a free-standing (100) film of 6 cation layers cut from monoclinic (P21/c) HfO2, with 3 H2O taken up on each face per 27 Å² cell | r²SCAN+rVV10 (remark: not checked against measurements; some molecules are loosely bound and turn easily; sensitive to the arrangement of H; the k-mesh can miss a band edge) | E<sub>vac</sub> − E<sub>VBM</sub> at the surface with the higher E<sub>vac</sub>: 7.75 eV | ionization potential (IP) at the face with the lower vacuum level: 6.52 eV | higher-vacuum-level-side electron affinity: 3.01 eV | electron affinity (E<sub>vac</sub> − E<sub>C</sub>), lower-E<sub>vac</sub> surface: 1.78 eV | calculated E<sub>gap</sub> (counting any surface states): 4.74 eV